compound  symmetry  theory  lowest optical-branch frequency at the BZ center (negative for an imaginary mode) [cm-1]
Ti$_{2}$CSi  Pmm2  MACE-MPA-0 (machine-learned potential)  87.70
WNb$_{2}$  P$\bar{3}$m1  LDA  149.3